DFT results

| crystal | system | functional | remark | +2/+1 CTL referenced to the VBM of amorphous In₂O₃ [eV] | +1/0 CTL referenced to the VBM of amorphous In₂O₃ [eV] | 0/-1 CTL referenced to the VBM of amorphous In₂O₃ [eV] |
|---|---|---|---|---|---|---|
| N_O with added F near the a-HfO₂/a-In₂O₃ interface | 0.6 Å from interface 1 on the amorphous In₂O₃ side | HSE06 hybrid DFT | one site in one model; one charge is only metastable; the glass itself may hold the carrier; includes a wider rearrangement of the stack; its depth differs with its charge; this method missed its lab check | 2.16 | 2.12 | 2.40 |